Simulation summary

crystal	space group	system	functional	remark	result
amorphous InGaZnO4 of low density (5.24 g/cm³)	-	O atom (bonded to 1 In and 3 Zn; 3.08 Å from the defect) at an O vacancy (charge 0; the missing O was bonded to 1 In, 1 Ga and 1 Zn; nearest metals Ga at 1.4 Å, Zn at 1.8 Å, In at 2.2 Å, Zn at 3.0 Å and In at 3.5 Å)	r2SCAN	such values missed their lab check; a learned potential made the glass	¹⁷O quadrupolar coupling constant C_Q 2.35 MHz; electric-field-gradient (EFG) asymmetry η 0.70
dissociation of adsorbed CHCHCHC into adsorbed CCHCHC and H on Rh(211)	-	-	harmonic transition-state theory on rev-vdW-DF2	this method missed its lab check on barriers	lg(k_fwd/s⁻¹) at 200 °C 6.8; lg(k_fwd/s⁻¹) at 300 °C 7.9; lg(k_fwd/s⁻¹) at 400 °C 8.8; log10 kb (s⁻¹ per site, unit coverages) at 300 °C 5.8
wurtzite ZnO	P63mc	Fe on Zn's site, charge +1, spin 5/2, about C3v symmetry, nucleus: O with 1 Fe at 1.90 Å and 3 Zn at 2.03 Å, 1.9 Å from the atom with the most spin, mean of 4 alike	HSE06	-	net p-electron spin within the atom's projector augmented-wave sphere 0.139 electrons
hexagonal Laves phase ScOs2	-	-	RPBE	not checked against measurements	ρ₀λ product along a (constant mean free path approximation) 17.6 ×10⁻¹⁶ Ω m²; ρ₀λ product along c (constant mean free path approximation) 6.09 ×10⁻¹⁶ Ω m²; direction-averaged ρ₀λ product (constant mean free path approximation) 10.8 ×10⁻¹⁶ Ω m²
CH3C(CH2)NC(CH3)NC(CH2)CH2 adsorbed on Cu(111)	-	-	optB88-vdW//rev-vdW-DF2	the same calculation in rev-vdW-DF2 missed its lab check	E_f [CH4(g)/NH3(g)/H2(g) reference] 8.42 eV
aqueous-phase Si–O bond scission in the SiO2 cluster model Si(OSiH3)2F-OSiH3 by HF in the presence of HCl	-	3 further explicit waters, etchant at 1 mol/L, its parts already together, associative path	LC-ωPBE-D3(BJ)/SMD//B3LYP-D4	this method missed its lab check; in ωB97M-V/SMD it lies below a neighboring minimum, so is no barrier from that side	free energy of the third transition state (Si-O bond breaking) with respect to the isolated reactants at 25 °C 51.4 kJ/mol
amorphous HfO2 with 6.7×10¹⁴ OH/cm²	-	reaction PH2(tBu) → PH(tBu)* + H* (PH2(tBu) = (tert-butyl)phosphine), 1.19 nm² cell, gas at 10 Pa	transition-state theory on HSE06-D3(BJ)//r2SCAN+rVV10	r2SCAN+rVV10 missed its lab check on sticking probabilities; from a constrained structure, not a true saddle; one patch of a glass that a learned potential made; with estimated vibrations	lg(k/s⁻¹) for the reaction starting from the adsorbed state, 250 °C -6.4
pristine NiSi(010) in the Pnma setting with b as the smallest lattice parameter	-	surface Ni atom (bonded to 6 Si, and to Mo of the adsorbate; 1.3 Å below the adsorbate-free surface's top heavy atom) beside intact adsorbed MoO2Cl2, coverage 0.89 per nm²	r2SCAN on r2SCAN+rVV10 geometries	the thin slab distorts; the surface is metastable, as it has a lower form	net Bader charge of the nickel atom in the ground state -0.59 e; final-state Bader charge of Ni, including the core-hole charge -0.18 e
amorphous SiO2 of ordinary density, built by bond switching	-	one CO2 molecule, at one cell's bottleneck, in a ring of 7 Si and 7 O atoms, centred 2.42 Å from the nearest atom of the undisturbed glass, closest contact C to O 2.55 Å	transition-state theory on r2SCAN+rVV10	not checked against measurements; the glass is a bond-switching model; uncertain by an order of magnitude or more; a real film may be far more permeable	decimal logarithm of the permeability P (mol m⁻¹ s⁻¹ Pa⁻¹) of that simulation cell in the dilute-gas limit at 200 °C -22.5; decimal logarithm of the permeability P (mol m⁻¹ s⁻¹ Pa⁻¹) of that simulation cell in the dilute-gas limit at 400 °C -20.6; decimal logarithm of the permeability P (mol m⁻¹ s⁻¹ Pa⁻¹) of that simulation cell in the dilute-gas limit at 900 °C -18.5
a-Si3N4 surface bearing 4.3 NH2 groups and 4.3 NH groups per nm²	-	reaction N-H* + Ru(tmm)(CO)3 → N-Ru(CO)3(tmm·H)* (Ru(tmm)(CO)3 = tricarbonyl(trimethylenemethane)ruthenium) at a full inhibitor layer of pivalic acid (bound by tBuCOOH + NH2* → C5H9O2* + NH3; 3.4 per nm²), less one molecule per cell,, 1.16 nm² cell	ωB97M-V//r2SCAN+rVV10	not checked against measurements; its edge-sharing tetrahedra may be unusually reactive; one patch of a glass that a learned potential made; the slab has a lower form	reaction energy before product desorption, relative to the separated reactants 0.85 eV
Σ3 (112)[1-10] symmetric tilt grain boundary in bcc Mo	-	pulled along its normal at 0 K with the lateral lattice held, 20-site bicrystal 2.7 Å across at its narrowest with boundaries 13 Å apart	r2SCAN	not checked against measurements; too small to tell from the scatter between runs	change in the ideal tensile strength from the perfect crystal's (that being pulled the same way in its smallest cell) -8.4 %
CuAu-ordered GaAlAs2	-	substitutional Ta impurity at the Al site (Ta_Al), an ordered alloy	HSE06	spin-orbit coupling matters here, and is left out; less sure for a partly filled d or f shell	charge-state transition level (1+/0) referenced to the VBM 0.83 eV; charge-state transition level (1+/0) under the CBM 1.02 eV
AlF adsorbed on Ir(111)	-	1.03 nm² cell	rev-vdW-DF2	-	eΦ at an adsorbate coverage of 11.6 per nm² 4.48 eV; Δq_Bader per adsorbate (mean, negative for electron gain) at 11.6 nm⁻² 1.29 e; eΦ at an adsorbate coverage of 12.6 per nm² 5.09 eV; eΦ at an adsorbate coverage of 13.6 per nm² 4.85 eV; Δq_Bader per adsorbate (mean, negative for electron gain) at 13.6 nm⁻² 1.20 e; eΦ at an adsorbate coverage of 14.5 per nm² 4.14 eV
wurtzite GaN with La on 8.33% of the cation sites	-	(0001) film at +1% biaxial strain, one quasi-random Ga44La4N48 cell	r2SCAN+rVV10	not checked against measurements	thickness coupling coefficient kt² 2.9 %
CH3C adsorbed on the Si-terminated C54 TiSi2(111) surface	-	-	optB88-vdW//rev-vdW-DF2	the same calculation in rev-vdW-DF2 missed its lab check	formation energy referenced to gas-phase CH4 and H2 1.88 eV
Ca5Au2	C2/c, #15	r2SCAN structure, axes b < c < a	LAK + Boltzmann transport with a constant relaxation time	the same calculation in r2SCAN missed its lab check on Hall coefficients for a constant mean free path; the mean Hall coefficient's sign depends on the scattering that is assumed	orientationally averaged weak-field ordinary Hall coefficient at 295 K -0.896 ×10⁻¹⁰ m³/C